1. tetragonal Co3CuAl4 in P4/mmm, Ge-for-Al substitution (Ge_{Al}) (13-fold site), on 1 of 16 sublattice sites: DFT-r2SCAN spin polarization near the Fermi level 2.51 %, maximum site-projected spin moment 0.711 μB
2. cubic SrNiO3: DFT-PBEsol spin polarization near the Fermi level -35.30 %
3. monoclinic Ta5Co(100) in C2/m, slab thickness = 4.8 Å: HSE12s spin polarization near the Fermi level 13.36 %, maximum site-projected spin moment 2.021 μB
4. orthorhombic Ce2YCd9 in Immm: DFT-PBEsol spin polarization near the Fermi level 55.57 %, maximum site-projected spin moment 0.707 μB, energy of mixing ΔE_mix (reference states: CeCd3 and YCd3, both in space group Fm-3m) 5.586 meV atom⁻¹
5. orthorhombic Ir3CoSi2(110) in Pmc2_1, slab thickness = 10.4 Å: HSEsol (remark: doubtful: the run may have ended in a false, metastable or unconverged electronic or spin state) spin polarization near the Fermi level 17.28 %
6. cubic Fe11Si5 in Pm-3m: optB86b-vdW (remark: doubtful: the average over energy may be far from the value at the Fermi level itself, and can even change the other way) spin polarization near the Fermi level 40.03 %
7. tetragonal CaCoMnGe2(100) in I-4m2, slab thickness = 5.9 Å: GAM (remark: doubtful) spin polarization near the Fermi level -26.94 %
8. tetragonal Fe5Co3PdNi(110) in P4mm, slab thickness = 7.6 Å: HISS (remark: doubtful) spin polarization near the Fermi level -2.17 %
9. Ba2ScZrO6 in Fm-3m, Ti substituting for Zr, 1 in 4: DFT-HSE06 spin polarization near the Fermi level -90.69 %, total magnetic moment per cell 4 μB, maximum site-projected spin moment 0.369 μB
10. hexagonal Fe7Co in P-6m2, Mn-for-Fe substitution (Mn_{Fe}) (site 2 of 4), Mn doping level: 3.57%: DFT-r2SCAN spin polarization near the Fermi level -74.94 %, total magnetic moment per cell 87.4 μB, maximum site-projected spin moment 3.601 μB
11. Pt6NiZn2 in Fmmm, neutral Pt vacancy (next to 2 Ni, 8 Pt and 2 Zn), 27-atom cell: DFT-HSE06 spin polarization near the Fermi level -3.87 %, maximum site-projected spin moment 1.435 μB
12. Co3Si in Cmcm, (001) surface, 10.9 Å film: DFT-PBEsol (remark: doubtful) spin polarization near the Fermi level -33.77 %
13. tetragonal BaMn2PAs in I4mm: DFT-r2SCAN spin polarization near the Fermi level 6.11 %, maximum site-projected spin moment 2.957 μB
14. HfNb2TiO8 in C2, neutral Nb vacancy, 36-atom cell: DFT-r2SCAN (remark: doubtful) spin polarization near the Fermi level 5.69 %, total magnetic moment per cell 0.493 μB
15. orthorhombic Ta6Cr5Mn(001) in Immm, slab thickness = 6.5 Å: DFT-PBEsol (remark: doubtful) spin polarization near the Fermi level -1.07 %
16. α-Cu3V2O8 in P-1: DFT-PBEsol (remark: doubtful: the cells may be in different spin or electronic states, so their differences needn't come from the stated change) spin polarization near the Fermi level -37.26 %, maximum site-projected spin moment 0.505 μB
17. CoCu in R-3m, (11-20) surface, 5.0 Å film: DFT-HSE06 (remark: doubtful) spin polarization near the Fermi level 13.20 %
18. cubic DyAg2In(110) in Fm-3m, slab thickness = 4.9 Å: DFT-r2SCAN spin polarization near the Fermi level -53.26 %, maximum site-projected spin moment 4.453 μB
19. orthorhombic Ca5Ir3S4O8 in Amm2: DFT-r2SCAN spin polarization near the Fermi level -14.01 %
20. rhombohedral LiTl2TiCl6 in R-3, neutral Li vacancy (V_{Li}), cell size N_atoms = 40: DFT-PBEsol spin polarization near the Fermi level 86.48 %, total magnetic moment per cell 3 μB, maximum site-projected spin moment 0.654 μB
21. TaW3Se7Te in P3m1, Mo substituting for W (site 1 of 3), 16.7% Mo: DFT-r2SCAN spin polarization near the Fermi level -2.33 %, total magnetic moment per cell 1.664 μB, maximum site-projected spin moment 0.404 μB
22. tetragonal Sc5Co4Ga(110) in P4/mmm, slab thickness = 8.8 Å: DFT-r2SCAN (remark: doubtful) spin polarization near the Fermi level -18.81 %
23. LiSr4Fe3O12 in Im-3m: DFT-r2SCAN (remark: doubtful) spin polarization near the Fermi level -25.41 %
24. hexagonal EuHg3(0001) in P6_3/mmc, slab thickness = 7.6 Å: DFT-HSE06 (remark: not the ground state) spin polarization near the Fermi level 12.09 %, maximum site-projected spin moment 7.108 μB